Calculated properties

crystal	space group	case	functional	remark	result
β-Si3N4	P63/m	Ti on Si's site next to interstitial H, net spin 1 μB at charge 0 and 0 μB at charge -1, in a metastable form at charge 0	r2SCAN meta-GGA	-	configuration coordinate displacement ΔQ for the 0/-1 transition 2.94 amu^½ Å; maximum displacement of any atom between the q = 0 and q = -1 geometries 1.14 angstrom
In-Ga-Zn oxide (amorphous, 1:2:1 metal atomic ratio)	-	O atom (bonded to 2 In, 1 Ga and 1 Zn; 3.41 Å from the defect) at interstitial H (charge -1; as a hydroxyl; nearest metals Zn at 2.2 Å, Ga at 2.2 Å, In at 2.7 Å, Zn at 2.8 Å and Ga at 3.1 Å)	HSE06 on r2SCAN geometries	such values missed their lab check; a learned potential made the glass; metals trap two of the electrons, and in HSE06 such forms are almost never as stable as charge +1	oxygen-17 quadrupolar coupling C_Q -0.77 MHz
monoclinic ZrO2	-	Cu replacing Zr, total spin moment of 1 μB in the 0 charge state and 0 μB in the -1 charge state	HISS	the spin is unsure; a lower electronic state was found; such barriers missed their lab check, and real ones can be far lower	classical thermal barrier for electron capture from the 1D configuration-coordinate model, starting charge state 0 1.71 eV; Eb (Marcus), electron capture, q = 0 1.43 eV
interstitial H in amorphous In-Ti oxide (In:Ti = 5:1)	-	155-atom sample no. 5	HSE06 (relaxed in HSE06) + transition-state theory with r2SCAN prefactors	a learned potential made the glass; the activation energy is too high, to judge by measurements on In-Ga-Zn oxides	activation energy for defect diffusion (charge +1, 100–400 °C) 1.29 eV; log10 of the diffusion prefactor in cm²/s (charge +1, 100 to 400 °C) -0.7
amorphous Ga-Zn oxide (Ga:Zn = 5:1)	-	O atom (bonded to 3 Ga; 3.20 Å from the defect) at interstitial H (charge +1; as a hydroxyl; nearest metals Ga at 2.4 Å, Ga at 2.4 Å, Ga at 2.5 Å, Ga at 2.9 Å and Zn at 3.1 Å)	r2SCAN meta-GGA	not checked against measurements; a learned potential made the glass; without the cell's charged background, about 0.2 eV higher per unit of positive charge; with the core hole its sign may differ	O 1s BE shift (initial state only) vs. mean O BE of the defect-free film 1.16 eV; initial-state O 1s core-level shift (CLS) from the same atom's binding energy in the pristine structure 0.07 eV
Si vacancy near the interface of an Al2O3 layer on 4H-SiC(0001)	-	interface 1: Al2O3 on the (0001) Si-polar face of 4H-SiC, site 3.3 Å into the 4H-SiC, 4 C neighbours	HSE06 hybrid DFT	one site in one model; this method missed its lab check	isotropic C-13 hyperfine coupling of the atom with the most spin at charge state -1 38.2 MHz
interstitial Mg in amorphous WO3	-	q = +2, mean over supercells	r2SCAN meta-GGA	not checked against measurements; a learned potential made the glass; a saddle is unconfirmed	diffusion barrier for 10 Å of travel starting at the global-minimum site 2.02 eV
the reaction Ni(iPr-amd)2* → Ni(iPr-amd)* + iPr-amd* on Ni/Si-terminated NiSi(111) precovered with 1.3 N(CH3)2 per nm²	-	1.54 nm² cell, iPr-amd: N,N'-diisopropylacetamidinate	harmonic transition-state theory on RPBE//rev-vdW-DF2	the layer rearranges into a higher form than its reference, and a lower one may exist; the surface itself rearranges; DFT didn't follow the whole path; may be too fast, as any rise to the separated fragments isn't counted; the reactant is unbound in this method, so this means little	decadic logarithm of the forward rate coefficient in s⁻¹ at 200 °C 5.8; decadic logarithm of the forward rate coefficient in s⁻¹ at 300 °C 6.9; decadic logarithm of the forward rate coefficient in s⁻¹ at 400 °C 7.7